Computed values

PET-OMat-S (machine-learned potential) predicts that Hf5ZrNi3Pt3Ge6 (Pmm2, orthorhombic) has an incompressibility of 140 GPa.
r²SCAN gives thallium gallium ditelluride (I4/mcm, tetragonal) an incompressibility of 26 GPa.
PET-OMAD-S (machine-learned potential) gives Mg4Te3S (Pm-3m, cubic) an incompressibility of 59 GPa.
PET-OMAD-S (machine-learned potential) predicts that Hf3W3C5N (P31m, trigonal) has an incompressibility of 272 GPa.
MACE-MPA-0 (machine-learned potential) gives Mn2NiAg (P4/mmm) an incompressibility of 114 GPa.
MACE-MPA-0+D3(BJ) (machine-learned potential) predicts that CdZn3S2Se2 (P3m1, trigonal) has an incompressibility of 63 GPa.
PET-OMAD-S+D3(BJ) (machine-learned potential) predicts that Zn2CdHgSe4 (P-42m, tetragonal) has an incompressibility of 62 GPa.
SevenNet-l3i5 (machine-learned potential) predicts that MgCd2Zn3O6 (R3, rhombohedral) has an incompressibility of 110 GPa.
Stillinger-Weber (force field) predicts that Hg2ZnS3 (Imm2) has an incompressibility of 70 GPa.
PBEsol+D3(BJ) predicts that sodium bismuth tetrafluoride (R-3m, rhombohedral) has an incompressibility of 52 GPa.
PET-OMat-S+D3(BJ) (machine-learned potential) gives K5Sr2As3 (I4/mmm, tetragonal) an incompressibility of 20 GPa.
GGA-PBE gives Cu2GaAlO4 (P-6m2, hexagonal) an incompressibility of 159 GPa.
GGA-PBEsol gives In4Sb3As (P-43m, cubic) an incompressibility of 45 GPa.
MEAM (force field) predicts that MnCo3 (Pmmm, orthorhombic) has an incompressibility of 187 GPa.
MACE-MPA-0 (machine-learned potential) gives Si3C2Ge (Imm2, orthorhombic) an incompressibility of 154 GPa.
MACE-MPA-0 (machine-learned potential) gives LaNiBP (P4/nmm, tetragonal) an incompressibility of 100 GPa.